Q: What does HSE06 give for Ir on Si's site in zinc-blende SiGe (F-43m) (an ordered alloy, charge 0, spin 1/2, about C3v symmetry, nucleus: Ge with 4 Si at 2.40 to 2.41 Å, 6.13 Å from the atom with the most spin, mean of 3 alike) (remark: the isotropic part lacks core polarization)?
A: The germanium-73 hyperfine tensor eigenvalue closest to zero is -6.44 MHz, the principal HFCC A(⁷³Ge), intermediate in magnitude is -6.57 MHz and the principal ⁷³Ge HFCC of greatest magnitude is -9.31 MHz.

Q: What does HSE06 give for substitutional Bi complexed with substitutional S in diamond-cubic germanium (Fd-3m) (at the measured lattice, charge 0, spin 1/2, about Cs symmetry, nucleus: Ge with 3 Ge at 2.43 to 2.45 Å and 1 Bi at 2.72 Å, 6.18 Å from the atom with the most spin) (remark: this charge is never the stable one; sensitive to the k-mesh; rough, as it's sensitive to the k-mesh; the isotropic part lacks core polarization)?
A: The germanium-73 hyperfine tensor eigenvalue closest to zero is -25.5 MHz, the principal HFCC A(⁷³Ge), intermediate in magnitude is -25.6 MHz and the principal ⁷³Ge HFCC of greatest magnitude is -28.3 MHz.

Q: What does HSE06 give for Al on Ge's site next to interstitial H in α-quartz GeO2 (P3121) (charge +1, spin 1/2, about C1 symmetry, nucleus: Ge with 4 O at 1.73 to 1.75 Å, 4.02 Å from the atom with the most spin) (remark: HSE06, which gave the structure, may spread the hole too far; the isotropic part lacks core polarization)?
A: The germanium-73 hyperfine tensor eigenvalue closest to zero is 3.52 MHz, the principal HFCC A(⁷³Ge), intermediate in magnitude is 3.89 MHz and the principal ⁷³Ge HFCC of greatest magnitude is 4.02 MHz.